* gas-phase reaction MoCp2 + Si(OH)(NH2)3 → MoH(OSi(NH2)3)Cp2, second reactant: a molecular model of a silanol on nitride; surface modeled: silicon nitride: PW6B95-D3(BJ)//ωB97X-D3(BJ) (remark: not checked against measurements) 298 K reaction enthalpy -98.2 kJ mol⁻¹
* the gas-phase protolysis YCl3 + (CH3)3CNH2 → Y((CH3)3CNH)Cl2 + HCl: ωB97M-V//ωB97X-D3(BJ) (remark: this method missed its lab check on transition metals' reaction enthalpies) 298 K reaction enthalpy 109.3 kJ mol⁻¹, reaction Gibbs free energy (T = 100 °C, p = 1 bar) 114.7 kJ mol⁻¹, reaction Gibbs free energy (T = 200 °C, p = 1 bar) 116.4 kJ mol⁻¹, reaction Gibbs free energy (T = 300 °C, p = 1 bar) 118.1 kJ mol⁻¹, reaction Gibbs free energy (T = 400 °C, p = 1 bar) 119.7 kJ mol⁻¹